First-principles data

RPBE on rescaled rev-vdW-DF2 geometries predicts that Si/Ti-terminated Ti<sub>5</sub>Si<sub>3</sub>(0001) with one Ti atom 1.1 Å below the surface replaced by Pt (remark: the same calculation in rev-vdW-DF2 missed its lab check on pure metals) has an E<sub>sub</sub> (Pt replacing Ti, solid Pt and Ti as references) of -0.01 eV and a seg. energy (ref. like site at depth 3.8 Å, negative favors this site) of -0.09 eV. r2SCAN+rVV10 on rescaled rev-vdW-DF2 geometries predicts that one Zr-for-Al substitution 4.0 Å deep in Al<sub>3</sub>Ti(110) with Al termination (remark: the same calculation in rev-vdW-DF2 missed its lab check on pure metals) has an E<sub>sub</sub> (Zr replacing Al, solid Zr and Al as references) of 0.53 eV. BEEF-vdW on rescaled rev-vdW-DF2 geometries predicts that one Mg atom replacing an Ni atom in the topmost plane of the spin-polarized, ferromagnetic Ni(111) surface (remark: the same calculation in rev-vdW-DF2 missed its lab check on pure metals) has a Mg-for-Ni substitutional energy E<sub>subst</sub> (reference states: pure solid Mg, pure ferromagnetic solid Ni) of -0.87 eV and a seg. energy (ref. like site at depth 4.0 Å, negative favors this site) of -0.72 eV. rev-vdW-DF2 gives a single Ti-for-Ta substitution 0.6 Å deep in the N-terminated ε-TaN(10-11) slab (remark: this method missed its lab check on pure metals) an E<sub>sub</sub> (Ti replacing Ta, solid Ti and Ta as references) of -1.31 eV and a seg. energy (ref. like site at depth 3.7 Å, negative favors this site) of -0.28 eV. BEEF-vdW on rescaled rev-vdW-DF2 geometries predicts that Nb substituting for one Rh atom at a depth of 5.2 Å in Rh(110) (remark: the same calculation in rev-vdW-DF2 missed its lab check on pure metals) has an E<sub>sub</sub> (Nb replacing Rh, solid Nb and Rh as references) of -1.90 eV. r2SCAN+rVV10 on rescaled rev-vdW-DF2 geometries gives a substitutional Ir atom in the top layer of Ta(110) (remark: the same calculation in rev-vdW-DF2 missed its lab check on pure metals) an E<sub>sub</sub> (Ir replacing Ta, solid Ir and Ta as references) of -1.84 eV and a seg. energy (ref. like site at depth 4.6 Å, negative favors this site) of 0.23 eV. r2SCAN+rVV10 on rescaled rev-vdW-DF2 geometries gives iridium replacing one silicon atom 2.8 Å beneath the C54-phase TiSi<sub>2</sub>(131) surface terminated by silicon and titanium (Ir relaxes to an off-site position, axes chosen so that a < b < c) (remark: the same calculation in rev-vdW-DF2 missed its lab check on pure metals) an E<sub>sub</sub> (Ir replacing Si, solid Ir and Si as references) of 0.30 eV and a seg. energy (ref. like site at depth 4.6 Å, negative favors this site) of -0.73 eV. RPBE on rescaled rev-vdW-DF2 geometries gives substitutional Ta at a top-layer Co site of the Co/Si-terminated CoSi<sub>2</sub>(110) surface (remark: the same calculation in rev-vdW-DF2 missed its lab check on pure metals) a Ta-for-Co substitutional energy E<sub>subst</sub> (reference states: pure solid Ta, pure ferromagnetic solid Co) of 1.37 eV. BEEF-vdW on rescaled rev-vdW-DF2 geometries gives Ni/Si-terminated NiSi(010) with one Si atom 3.3 Å below the surface replaced by Mo (indexed with b < a < c) (remark: the same calculation in rev-vdW-DF2 missed its lab check on pure metals) an E<sub>sub</sub> (Mo replacing Si, solid Mo and Si as references) of 1.82 eV and a seg. energy (ref. like site at depth 5.0 Å, negative favors this site) of -0.97 eV. r2SCAN+rVV10 on rescaled rev-vdW-DF2 geometries predicts that Pt-substituted hexagonal MoSi<sub>2</sub>(10-11) (one Mo site, 2.4 Å below the Si-terminated surface) (remark: the same calculation in rev-vdW-DF2 missed its lab check on pure metals) has an E<sub>sub</sub> (Pt replacing Mo, solid Pt and Mo as references) of 0.51 eV and a seg. energy (ref. like site at depth 4.6 Å, negative favors this site) of -0.82 eV. r2SCAN+rVV10 on rescaled rev-vdW-DF2 geometries predicts that Ta in place of one Si atom 5.3 Å below the Si-terminated ZrSi2(021) surface (axes c < a < b, Ta relaxes off the site) (remark: the same calculation in rev-vdW-DF2 missed its lab check on pure metals) has an E<sub>sub</sub> (Ta replacing Si, solid Ta and Si as references) of 2.88 eV. r2SCAN+rVV10 on rescaled rev-vdW-DF2 geometries gives Ta substituting for one Mo atom at a depth of 0.7 Å in Mo(111) (remark: the same calculation in rev-vdW-DF2 missed its lab check on pure metals) an E<sub>sub</sub> (Ta replacing Mo, solid Ta and Mo as references) of -0.18 eV and a seg. energy (ref. like site at depth 5.2 Å, negative favors this site) of 0.21 eV.